First-principles data

Within RPBE//r²SCAN+rVV10, the reaction N(g) → N(surface) on N adsorbed on clean Rh(111), coverage 12.1 nm⁻² (0.75 nm² cell) (remark: r2SCAN+rVV10 missed its lab check; a rebuilt layer, which a real surface needn't reach; r2SCAN+rVV10's magnetism here may be an artefact) is found to have a mean reaction energy (from zero up to this coverage) of -4.27 eV.
An ordered alloy formed by replacing 1 out of every 8 N atoms with Bi in AlN (No. 186) (wurtzite structure, neutral Al8N7Bi cell of symmetry P3m1, in shear on (10-10) along [-12-10], other stresses relaxed) was studied in r2SCAN meta-GGA, where its volume change (at 1.4% shear strain) equals 0.0 %, its volume change (at 3.5% shear strain) equals 0.0 %, its volume change (at 7% shear strain) equals -0.1 %, its volume change (at 10.5% shear strain) equals -0.2 %, its volume change (at 12.2% shear strain) equals -0.3 % and its volume change (at 14% shear strain) equals -0.4 %.
the aqueous cleavage of the Si-Si bond of Si(SiH3)3-SiH3 (a cluster model of silicon) by OH⁻ with N(CH3)4⁺ (3 further explicit waters, etchant at 1 mol/L, its parts already together, associative path) was studied in ωB97M-V/C-PCM//B3LYP-D4 (remark: this method missed its lab check), where its Gibbs energy barrier at 25 °C (largest rise from the reactants or any minimum reached first) equals 54.9 kJ/mol and its log10 of the Eyring rate per bond in s⁻¹ (25 °C, 1 mol/L of preassociated etchant) equals 3.2.
An O atom (bonded to 1 Si at 1.61 Å and 1 Zr at 1.98 Å with an angle of 145°; 4.9 Å from the defect's centre; 0.4 Å into the amorphous SiO2 from the SiO2/Hf0.5Zr0.5O2 interface nearest the channel's lower face) at interstitial H (charge -1; 2.2 Å into the amorphous SiO2 from the SiO2/Hf0.5Zr0.5O2 interface nearest the channel's lower face) in a stack of Hf0.5Zr0.5O2/SiO2 on a (001)-oriented silicon substrate was studied in r²SCAN ΔSCF on HSE06 geometries (remark: atoms' shifts narrowly missed their lab check; one small model of the interface), where its core-level O 1s binding-energy shift (relative to the same atom without the defect) equals -0.17 eV.